Simulation summary

TaNbSe8 (P422), +2.4% biaxial strain in the (001) plane by DFT (PBE) => strain normal to the (001) plane -0.460 %
ordered Ge1.5Si1.5N4 (R3, #146), biaxial ε∥ = +0.75%, (0001) plane by PET-OMat-S (machine-learned potential) => volume 10.8 Å³ per atom
ordered Sb2Se0.75Te0.25 (P3m1, #156) by DFT-LDA => formation energy -0.10 eV per atom
PtTe2 (P-3m1, #164) by DFT-LDA => density of states within about 0.2 eV of the Fermi level 0.426 states/eV per atom, mean Fermi velocity 6.070 10⁵ m/s